loss of the cyclo-C(CH2)CHCHCHCH ligand from Pt(cyclo-C(CH2)CHCHCHCH)(CH3)3* to the Pt(111) surface, leaving Pt(CH3)3* by r2SCAN+rVV10//rev-vdW-DF2 (remark: the same calculation in rev-vdW-DF2 missed its lab check; an adsorbate's ring lies on the surface, and has nearly left its metal) -> ETS − EIS, with the adsorbed reactant as initial state 0.05 eV
clean m-HfO2(-111), O atom (in C4H9O; bonded to C, and to Hf of the surface) of reacted tBuOH (split into C4H9O (on Hf) and H (on O)), adsorbate coverage of 0.76 per nm² by r2SCAN+rVV10 (remark: other products may be lower) -> O–C bond length 1.41 Å, d(O–Hf_surf) 1.95 Å, height relative to the topmost heavy atom of the surface before adsorption 0.7 Å
Mo in Im-3m, randomly placed Ar atoms on Mo sites, 6.0 per 100 lattice sites by DFT-PBEsol -> calculated density 9.96 g/cm3, volumetric strain with respect to the ideal crystal with an equal number of sites (error bar of at least 0.5 percentage points) 1.4 %
amorphous oxide with a metal composition of In:Ga:Zn = 3:2:1, O atom (bonded to 2 In and 1 Zn; 3.59 Å from the defect) at an O vacancy (charge 0; the missing O was bonded to 1 In, 2 Ga and 1 Zn; nearest metals In at 1.6 Å, Ga at 1.6 Å, Ga at 2.7 Å, Zn at 3.1 Å and Ga at 3.2 Å) by LAK on r2SCAN geometries (remark: such values missed their lab check; a learned potential made the glass; the structure isn't a minimum in HSE06) -> ¹⁷O quadrupole coupling C_Q (eQV_zz/h) 4.62 MHz